[r2SCAN meta-GGA] triclinic CuGeF6 (P-1), at 600 K: cubic forces at classical thermal displacements percent of harmonic = 24, four phonon percent of heat carrying phonons scattering = 20, tunnelling percent of conductivity = 20
[r2SCAN meta-GGA] orthorhombic CaMg2CrN4 (Pmn21), at 600 K: cubic forces at classical thermal displacements percent of harmonic = 21, four phonon percent of heat carrying phonons scattering = 8, tunnelling percent of conductivity = 11
[r2SCAN meta-GGA] Eu7Cl2F12 (P-6), at 300 K: cubic forces at classical thermal displacements percent of harmonic = 21, four phonon percent of heat carrying phonons scattering = 15, tunnelling percent of conductivity = 26
[r2SCAN meta-GGA] trigonal Sr2Zn2O2TeSe (P3m1), at 300 K: cubic forces at classical thermal displacements percent of harmonic = 22, four phonon percent of heat carrying phonons scattering = 10, tunnelling percent of conductivity = 2
[r2SCAN meta-GGA] cubic RbEu3F10 (Fm-3m), at 300 K: cubic forces at classical thermal displacements percent of harmonic = 20, four phonon percent of heat carrying phonons scattering = 17, tunnelling percent of conductivity = 20
[r2SCAN+rVV10] rhombohedral CdAlSbS (R3m), at 300 K: cubic forces at classical thermal displacements percent of harmonic = 19, four phonon percent of heat carrying phonons scattering = 18, tunnelling percent of conductivity = 1
[r2SCAN meta-GGA] rhombohedral Ba3SrRhO6 (R-3c), at 300 K: cubic forces at classical thermal displacements percent of harmonic = 16, four phonon percent of heat carrying phonons scattering = 4, tunnelling percent of conductivity = 9
[r2SCAN meta-GGA] hexagonal Sr3(BO3)P (P63/mmc), at 600 K: cubic forces at classical thermal displacements percent of harmonic = 20, four phonon percent of heat carrying phonons scattering = 12, tunnelling percent of conductivity = 16
[r2SCAN meta-GGA] cubic Na2MoO3(SeO3) (P213), at 300 K: cubic forces at classical thermal displacements percent of harmonic = 15, four phonon percent of heat carrying phonons scattering = 11, tunnelling percent of conductivity = 32
[r2SCAN meta-GGA] monoclinic ZrV2Se4 (Cm), at 300 K: cubic forces at classical thermal displacements percent of harmonic = 18, four phonon percent of heat carrying phonons scattering = 3, tunnelling percent of conductivity = 2
[r2SCAN meta-GGA] monoclinic AgTiTeO6 (C2/c), at 600 K: cubic forces at classical thermal displacements percent of harmonic = 21, four phonon percent of heat carrying phonons scattering = 14, tunnelling percent of conductivity = 13
[r2SCAN+U] trigonal AgNiGaF6 (P-31c), at 600 K: cubic forces at classical thermal displacements percent of harmonic = 28, four phonon percent of heat carrying phonons scattering = 26, tunnelling percent of conductivity = 39
[r2SCAN meta-GGA] monoclinic SrInF5 (C2/c), at 300 K: cubic forces at classical thermal displacements percent of harmonic = 19, four phonon percent of heat carrying phonons scattering = 16, tunnelling percent of conductivity = 23
[r2SCAN+U+rVV10] trigonal CaPbMnCl6 (P-31c), at 300 K: cubic forces at classical thermal displacements percent of harmonic = 28, four phonon percent of heat carrying phonons scattering = 19, tunnelling percent of conductivity = 35
[r2SCAN meta-GGA] CaSnV2O8 (C2/m), at 300 K: cubic forces at classical thermal displacements percent of harmonic = 15, four phonon percent of heat carrying phonons scattering = 9, tunnelling percent of conductivity = 6
[r2SCAN meta-GGA] monoclinic MgV2O6 (C2/c), at 300 K: cubic forces at classical thermal displacements percent of harmonic = 16, four phonon percent of heat carrying phonons scattering = 24, tunnelling percent of conductivity = 14